With PBE, we obtain for Ti₂PbBaO₆ [#123] (+2% biaxial strain in (110), no Poisson relaxation) a calculated Eg^dir of 1.859 eV. With PBEsol, we obtain for PdPtTe₂Se₂ [#156] (+1% [11-20] uniaxial strain) a mean transverse normal strain of -0.367 %. Calculations on Nb₂TiCN₂ [#44] (+0.75% [001] uniaxial strain) with PBEsol yield a DOS near EF (about ±0.2 eV) of 0.347 states/eV per atom, a strain energy per atom of 0.724 meV/atom and a uniaxial stress (+ tensile, − compressive) of 2.997 GPa. With PBE, we obtain for Al4P3Bi [Amm2] a mass per unit volume of 3.627 g cm⁻³, a mean distance to the closest neighbouring atom of 2.433 Å, a length of lattice vector a of 4.037 Å, a unit cell dimension b of 8.108 Å, a lattice constant c of 11.46 Å and a ⟨d⟩ from the Bi site to its 4 NNs of 2.638 Å. With B3LYP, we obtain for La4Se3S2O2 [Amm2] (at 1 GPa) a calculated Eg^dir of 2.438 eV. Calculations on Cs2HF [R-3m] (+2.4% uniaxial strain along [0001]) with PBE (remark: without LO-TO splitting) yield a highest phonon wavenumber at q = 0 (without LO–TO splitting) of 587 1/cm. With PBE, we obtain for HfZrN2 [Pmma] (-2.4% biaxial strain in the (010) plane) a DOS near EF (about ±0.2 eV) of 0.242 states/eV per atom, a strain energy per atom of 25.40 meV/atom and an average in-plane stress (tensile positive) of -14.55 GPa. Calculations on SnRbCsClI₅ [#44] with HSE06@PBE yield a calculated Eg^dir of 1.087 eV. With PBEsol, we obtain for SrNaP [#189] (+1% biaxial strain parallel to (0001)) (remark: without LO-TO splitting) a highest phonon wavenumber at q = 0 (without LO–TO splitting) of 250 1/cm. With PET-OMat-S (machine-learned potential), we obtain for Pb₃Co₆TiSi₃ [#156] a heat of formation of 0.1 eV/atom. With PBE, we obtain for a sheet of BiSbSeTe₂ (in-plane εxx = εyy = +3%) a calculated band gap of 0.4 eV. Calculations on NbHfN₂ [#123] with LAK yield a DOS near EF (about ±0.2 eV) of 0.446 states/eV per atom and an average vF of 7.999 10⁵ m/s.